Calculated properties

Formula & Space group & System & Functional & Absolute Raman efficiency of the dominant line in the 150 to 450 cm⁻¹ window at the HSE06 level [10⁻⁹ per cm and steradian] & Total Raman dS/dΩ (HSE06, non-LO modes, 150–450 cm⁻¹) [10⁻⁹ per cm and steradian] & Area of the most intense Raman band in the 150–450 cm⁻¹ range as a percentage of the full-spectrum area (HSE06) [%] & ω_max(Γ) in HSE06 without LO-TO splitting [cm-1] \\
\hline
GaAlSb2 & P-4m2 & window: 150 450 & DFT-HSE06 & 2702.3 & 6277.7 & 39 & 333 \\